DFT-r2SCAN run on InGaZnO4 (amorphous), O atom (bonded to 2 In and 2 Ga; 3.54 Å from the defect) at interstitial H (charge -1; as a hydroxyl; nearest metals Ga at 2.5 Å, Ga at 2.7 Å, In at 2.7 Å, Zn at 2.7 Å and Ga at 2.8 Å) (remark: not checked against measurements; a learned potential made the glass; it may ionize in a larger cell; metals trap two of the electrons, and in HSE06 such forms are almost never as stable as charge +1; includes a lasting rearrangement of the glass; without the cell's charged background, about 0.2 eV higher per unit of positive charge; with the core hole its sign may differ) finished: initial-state O 1s binding energy relative to the average for oxygen in the defect-free film = 0.51 eV, O 1s binding energy shift in the initial-state approximation, relative to the same atom without the defect = 0.00 eV